{"formula": "Al2O3(0001) (α phase, bare surface)", "case": "reaction Al* + CH3OH(g) → Al(OCH3)* + H* (on O) at a top Al atom (originally bonded to 3 O), periodic surface cell, 1.37 nm² in area", "xc": "RPBE//r²SCAN+rVV10", "remark": "not checked against measurements", "reaction energy of the ligand's uptake [eV]": -1.28}
{"formula": "β-Si3N4", "sg": "P63/m", "case": "C on Si's site next to a vacancy of N, in its lowest form at each charge", "xc": "DFT (r2SCAN)", "remark": "not checked against measurements", "transition level above valence band (+1/0) [eV]": 2.45, "pressure coefficient of the transition level's height above the valence band (+1/0) [meV/GPa]": 1, "pressure coefficient of the transition level's depth below the conduction band (+1/0) [meV/GPa]": 13}
{"formula": "Cl atom transfer from adsorbed SiH2Cl to the Si-terminated CoSi2(111) surface, leaving SiH2*", "xc": "RPBE//rev-vdW-DF2", "remark": "not checked against measurements", "reaction energy (each species adsorbed separately) [eV]": 0.12}
{"formula": "an isolated pair of neutral Cd and Re atoms", "case": "lowest electronic state found, spin-unrestricted", "xc": "scalar-relativistic r²SCAN", "expectation value of S² (0.4 Å apart)": 4.68, "expectation value of S² (0.45 Å apart)": 0.75, "expectation value of S² (0.5 Å apart)": 0.75, "expectation value of S² (0.6 Å apart)": 1.66, "expectation value of S² (0.7 Å apart)": 3.76, "expectation value of S² (0.8 Å apart)": 3.76}
{"formula": "4H-SiC", "sg": "P63mc", "case": "Hg on Si's site, on the hexagonal site of Si, net spin 2 μB at charge 0 and 1 μB at charge -1", "xc": "DFT (r2SCAN)", "mass-weighted displacement ΔQ between the charge states (0/-1) [amu^½ Å]": 1.03, "largest displacement of an atom between the charge states (0/-1) [Å]": 0.06}
{"formula": "water attack on cluster-modeled TiO2 (Ti(OH)2F-OTi(OH)3) with Ti-O bond rupture in aqueous solution", "case": "hydrolytic cleavage in neat water with 3 additional explicit waters", "xc": "LC-ωPBE-D3(BJ)/SMD//B3LYP-D4", "remark": "this method missed its lab check; includes the metal's uptake of water; the metal may hold too few waters; forms with a further bridge, which can be much lower, were left out", "Gibbs energy of the reactant complex relative to the separated reactants (25 °C) [kJ/mol]": 0.4, "Gibbs energy of the transition state relative to the separated reactants (Ti-O breaks, 25 °C) [kJ/mol]": 41.9, "Gibbs energy of the product complex relative to the separated reactants (25 °C) [kJ/mol]": 29.7}
{"formula": "In-Ga-Zn oxide (amorphous, 4:2:3 metal atomic ratio)", "case": "O atom (bonded to 2 In, 1 Ga and 1 Zn at 1.89 to 2.26 Å), quenched sample no. 4, free of defects", "xc": "HSE06 on r²SCAN geometries", "remark": "such values missed their lab check; a learned potential made the glass", "quadrupole coupling C_Q of ¹⁷O [MHz]": 2.81}
{"formula": "amorphous HfO2 with 6.7 OH per nm²", "case": "N atom (in C8H25N4Sn; bonded to H, 2 C and Sn; donating an H bond to O) of reacted Sn(NMe2)4 (turned into C8H25N4Sn (with H from the slab, on Hf and O)), coverage 0.84 per nm²", "xc": "r²SCAN on r²SCAN+rVV10 geometries", "remark": "one small patch, and a learned potential made the glass; other products may be lower", "Bader charge of N (ground state) [e]": -1.24, "Bader charge of N (with the core hole, counting its charge) [e]": -1.23, "adsorbate's gain of Bader electrons with the core hole (which overstates the charge transfer)": 0.16}